Simulation summary

BaCuO₆I [P312] by DFT-r2SCAN => lattice parameter along the a axis 5.156 Å, lattice parameter c 5.801 Å
Ti₃MoSi₄ [Pmmm], Ta_Mo defect, 1/4 substitution by DFT-r2SCAN => lattice parameter along the a axis 3.526 Å, b-axis length 4.375 Å, lattice parameter c 7.517 Å, average nearest-neighbor distance at the 12-coordinate dopant site 2.781 Å, relative change in volume per atom 0.670 %
CaSnO3 [R-3], Gd substituting for Ca, 25% Gd by DFT-PBEsol => lattice parameter along the a axis 5.589 Å, lattice parameter c 15.11 Å, average nearest-neighbor distance at the 6-coordinate dopant site 2.330 Å, relative change in volume per atom 2.301 %
MnRuCoGa [F-43m] by DFT-r2SCAN => lattice parameter along the a axis 5.841 Å, D_calc 9.490 g/cm³, average nearest-neighbor distance ⟨dNN⟩ 2.529 Å, shortest interatomic distance 2.529 Å
BaAg₂Sb₂ [P4/nmm] by DFT-r2SCAN => lattice parameter along the a axis 4.818 Å, lattice parameter c 11.76 Å, D_calc 7.258 g/cm³, average nearest-neighbor distance ⟨dNN⟩ 2.972 Å, shortest interatomic distance 2.738 Å
Gd₃InO₆ [Cmc2₁], Sn_In defect, 1/4 substitution by DFT-PBEsol => lattice parameter along the a axis 8.987 Å, b-axis length 11.22 Å, lattice parameter c 5.607 Å, average nearest-neighbor distance at the 4-coordinate dopant site 2.083 Å, relative change in volume per atom 0.136 %
YbCuSb [P63/mmc] by DFT-r2SCAN => lattice parameter along the a axis 4.425 Å, lattice parameter c 7.894 Å
Sn₂PtSe₆ [C2/m], Bi_Se defect (next to 1 Pt and 2 Sn), 1/18 substitution by r2SCAN+rVV10 => lattice parameter along the a axis 13.72 Å, b-axis length 3.786 Å, lattice parameter c 8.842 Å, average nearest-neighbor distance at the 3-coordinate dopant site 2.914 Å, relative change in volume per atom 0.733 %
Ti₂SiGe₃ [C222], Ga_Si defect, 1/6 substitution by DFT-r2SCAN => lattice parameter along the a axis 4.983 Å, b-axis length 8.535 Å, lattice parameter c 8.719 Å, average nearest-neighbor distance at the 10-coordinate dopant site 2.773 Å, relative change in volume per atom 0.639 %
LaRh₂Cu₄ [I4/mmm] by DFT-r2SCAN => lattice parameter along the a axis 6.389 Å, lattice parameter c 5.194 Å
Ni₇Si [Fm-3m], Ge_Si defect, 1/4 substitution by DFT-PBEsol => lattice parameter along the a axis 6.940 Å, average nearest-neighbor distance at the 12-coordinate dopant site 2.483 Å, relative change in volume per atom 0.725 %
In₃AlSb₄ [Cm], Ge_Sb defect (site 6 of 8), 1/16 substitution by DFT-r2SCAN => lattice parameter along the a axis 29.90 Å, b-axis length 4.524 Å, lattice parameter c 7.883 Å, average nearest-neighbor distance at the 4-coordinate dopant site 2.609 Å, relative change in volume per atom -1.339 %
InSb₃S₆ [Cmc2₁] by HSE06+D3 => lattice parameter along the a axis 11.19 Å, b-axis length 14.10 Å, lattice parameter c 6.720 Å, D_calc 4.211 g/cm³, average nearest-neighbor distance ⟨dNN⟩ 2.455 Å, mean spacing of neighbouring layers 7.051 Å
TaWSe₃Te [P3m1] by r2SCAN+rVV10 => lattice parameter along the a axis 3.432 Å, lattice parameter c 26.58 Å
rock-salt magnesium selenide, Ir_Mg defect, 1/16 substitution by DFT-r2SCAN => lattice parameter along the a axis 5.446 Å, average nearest-neighbor distance at the 6-coordinate dopant site 2.621 Å, relative change in volume per atom -0.956 %
CN [Pnnm], Ga_C defect, 1/32 substitution by DFT-HSE06 => lattice parameter along the a axis 3.958 Å, b-axis length 5.320 Å, lattice parameter c 2.382 Å, average nearest-neighbor distance at the 4-coordinate dopant site 1.778 Å, relative change in volume per atom 3.395 %
SrCa₂Zn₂ [I4/mmm], Ni_Zn defect, x_Ni = 10% by DFT-r2SCAN => lattice parameter along the a axis 4.926 Å, lattice parameter c 12.81 Å, average distance from the dopant site to its nearest neighbor 2.405 Å, relative change in volume per atom -1.883 %
Si₂GeSn [P3m1] by DFT-r2SCAN => lattice parameter along the a axis 4.091 Å, lattice parameter c 20.05 Å
YSc2Hf3N6 [C2/m] by DFT-r2SCAN => lattice parameter along the a axis 5.593 Å, b-axis length 9.687 Å, lattice parameter c 5.620 Å, D_calc 9.230 g/cm³, average nearest-neighbor distance ⟨dNN⟩ 2.236 Å, conventional unit-cell parameter β 109.4 deg
BaMg₂P₂ [I4/mmm], Si_P defect, 1/18 substitution by DFT-r2SCAN => lattice parameter along the a axis 4.261 Å, lattice parameter c 13.33 Å, average nearest-neighbor distance at the 4-coordinate dopant site 2.685 Å, relative change in volume per atom 0.274 %
Sc4NS [C2/m], B substituting for N, 1 in 6 by DFT-r2SCAN => lattice parameter along the a axis 11.05 Å, b-axis length 3.405 Å, lattice parameter c 6.063 Å, average nearest-neighbor distance at the 6-coordinate dopant site 2.357 Å, relative change in volume per atom 1.569 %
γ-gallium selenide [R3m], Rh_Se defect (site 2 of 2), 1/14 substitution by r2SCAN+rVV10 => lattice parameter along the a axis 3.763 Å, lattice parameter c 22.81 Å, average nearest-neighbor distance at the 3-coordinate dopant site 2.368 Å, relative change in volume per atom -4.965 %
FeCo2NiSe6 [R3], Mn substituting for Co (site 2 of 2), 1 in 6 by DFT-r2SCAN => lattice parameter along the a axis 6.167 Å, lattice parameter c 15.87 Å, average nearest-neighbor distance at the 6-coordinate dopant site 2.535 Å, relative change in volume per atom 4.571 %
Rh2AgZn3 [Cmmm] by DFT-r2SCAN => lattice parameter along the a axis 4.227 Å, b-axis length 12.73 Å, lattice parameter c 3.096 Å